Calculated properties

Compound; Symmetry; Case; Theory; E_vac − E_VBM [eV]
monoclinic Cu₂GeS₃; -; (11-1) slab, CuGe termination above 2 S and CuGe, from the bulk band edges; DFT-HSE06; 5.16
Zn₂SnSiP₄; I-4; (101) slab, P termination above Zn, from the bulk band edges; DFT-HSE06; 5.55
Y2HfO5; Cmcm; (001) surface, ending in Y over O, from the bulk band edges; DFT-HSE06; 5.22
BiSe₂; C2/m; (20-3) slab, Se termination above Se and Se, from the bulk band edges; r2SCAN+rVV10; 5.85
MgHfN₂; R-3m; (10-14) slab, MgHfN₂ termination above MgHfN₂, from the bulk band edges; DFT-HSE06; 4.69
CuAu-I-type GaSb₀.₅As₀.₅; -; (100) slab, GaSb termination above GaAs, from the bulk band edges; DFT-HSE06; 4.95
Ca₃Cr₃(PO₄)₄; P-1; (010) slab, O termination above O and Ca, from the bulk band edges; r2SCAN+U; 4.61
LaMoO₄F; C2/m; (11-1) slab, O termination above MoO and O, from the bulk band edges; DFT-r2SCAN; 9.26
ScPSe₂S₂; P-1; (011) slab, Se termination above S, P and Sc, from the bulk band edges; DFT-HSE06; 6.92
Ba₃SrIrO₆; R-3c; (02-21) slab, O termination above O, BaSrO (out of BaSrO₂) and O, from the bulk band edges; DFT-r2SCAN; 2.98
LiSrBS₃; Pnma; (001) slab, 3 S termination above SrB, from the bulk band edges; DFT-HSE06; 6.54
MgAu₂F₈; C2/m; (001) slab, AuF₄ termination above Mg, from the bulk band edges; r2SCAN+rVV10; 8.27
BaGe₂P₂; P4₂mc; (101) slab, Ba₂Ge termination above BaP₄, from the bulk band edges; DFT-HSE06; 3.79
zircon GdVO₄; -; (110) slab, 2 O termination above GdV, from the bulk band edges; DFT-HSE06; 8.79
BeSnSb₂; I-42d; (110) slab, Sb termination above BeSn, from the bulk band edges; DFT-HSE06; 4.79
MnCN₂; R-3m; (11-20) slab, MnCN₂ termination above MnCN₂, from the bulk band edges; DFT-HSE06; 5.14